Computed values

| Compound | Symmetry | System | Theory | Remark | Calculated band gap [eV] | experimental value |
|---|---|---|---|---|---|---|
| tetragonal Sc2Ni9Ga | No. 123 | under biaxial strain of -2.4% in the (001) plane | HSEsol | - | 0.0 | - |
| trigonal SrSn2Te3 | No. 164 | - | r2SCAN meta-GGA | - | 0.9 | - |
| rhombohedral BaCaPBr | No. 166 | - | DD-r²SCANH | - | 3.5 | - |
| cubic CmPt2 | No. 227 | +1% strain along [111], no Poisson relaxation | HSE06 hybrid DFT | - | 0.0 | - |
| tetragonal Mn4Pd5 | No. 139 | - | HSE03 | not the ground state | 0.0 | - |
| monoclinic AgCd2InSe4 | No. 8 | - | M11 | - | 5.2 | - |
| triclinic C28H24N2O4Se4 | No. 2 | - | DD-r²SCANH | - | 2.6 | - |
| chalcopyrite CuGaTe2 | No. 122 | -1.5% uniaxial deformation along [100] | PBE0 | - | 1.9 | unstrained CuGaTe2 (chalcopyrite, I-42d): band gap 1.2 eV (300 K) |
| tetragonal LuVNO | No. 123 | under biaxial strain of +4.5% in the (001) plane | PBE0 | - | 2.6 | - |
| tetragonal LaAgIn5 | No. 123 | -2.25% (001) biaxial strain, out-of-plane dimension fixed | HSE06 hybrid DFT | - | 0.0 | - |
| cubic NaBa4Ta3O12 | No. 229 | - | vdW-DF2 | - | 3.2 | - |
| rhombohedral Pd6Se | No. 166 | +2% uniaxial deformation along [1-100] | r2SCAN meta-GGA | - | 0.0 | - |
| rhombohedral Zn2In2S5 | No. 160 | - | DFT-LDA | doubtful: the gap is so narrow that the bands may be crossed or inverted | 0.1 | band gap 2.5 eV (IIIa, 300 K, direct, E perpendicular to c, reflection) |
| Pb2HgSeTe2 | Imm2 | - | DFT (PBEsol) | - | 0.0 | - |
| PbSnTeSe | Pmm2 | -0.5% uniaxial strain along [100] | HSE06 hybrid DFT | - | 0.3 | - |
| monoclinic C4MnNS5 | No. 15 | - | HLE17 | - | 1.3 | - |
| monoclinic V8CrMo3 | No. 12 | +1.5% (100) biaxial strain, out-of-plane dimension fixed | HSE06 hybrid DFT | - | 0.0 | - |
| Sc6AlSn | P4/mmm | +1.5% shear strain between [001] and [100] | HSE06 hybrid DFT | - | 0.0 | - |
| monoclinic PdSeBr | No. 12 | in the unit cell of PdSBr | CAM-B3LYP | - | 4.5 | - |
| tetragonal Na2La2SbCl5 | No. 139 | 0.5 GPa | evGW@r²SCAN | - | 0.4 | - |
| tetragonal CrCoPd6 | No. 123 | - | HSE03 | not the ground state | 0.0 | - |
| VNiAs | Pnma | - | PBEsol+DMFT | - | 0.0 | - |
| cubic Fe7Al | No. 225 | in the unit cell of Ni7Al | PBEsol+SOC | doubtful | 0.0 | - |
| monoclinic ordered Cs0.5Rb0.5IO3 | No. 6 | in the unit cell of CsKI2O6 | DD-RSH-CAM | - | 5.7 | - |
| tetragonal CS2 | No. 136 | 4.5 GPa | DD-r²SCANH | - | 3.5 | - |
| tetragonal FeCu12In3 | No. 123 | +4.5% strain along [100], no Poisson relaxation | DFT (PBEsol) | - | 0.0 | - |
| cubic VGaF3 | No. 221 | +2% (001) biaxial strain, out-of-plane dimension fixed | r²SCAN0 | - | 3.0 | - |
| TiMo2VTe8 | Pmm2 | - | r²SCAN+rVV10 | - | 0.0 | - |
| Li3NbS2Se2 | Cmm2 | -0.8% biaxial strain in the (100) plane | SOGGA | - | 2.5 | - |
| tetragonal CrAl4 | No. 87 | antiferromagnetic order between adjacent (110) planes | vdW-DF-cx | - | 0.0 | - |
| tetragonal WO3 | No. 130 | -0.75% uniaxial deformation along [001] | HSE06 hybrid DFT | - | 2.1 | unstrained WO3 (P21/c): band gap 2.7 eV |
| TaNbPd6 | P-6m2 | +2% biaxial strain in the (11-20) plane | HSE06 hybrid DFT | - | 0.0 | - |